First-principles data

| Crystal | Symmetry | Method | E_f [eV/atom] |
|---|---|---|---|
| In₃Ga₂Al₂As₇ | #119 | PET-MAD-S 1.6+D3(BJ) (machine-learned potential) | -0.44 |
| Ga2Ge2O7 | C2/m | r2SCAN+D3(BJ) | -1.89 |
| Al₄N₂AsSb | #25 | LDA | -0.62 |
| SrYAgSe3 | Cmcm | PET-MAD-S 1.6+D3(BJ) (machine-learned potential) | -1.78 |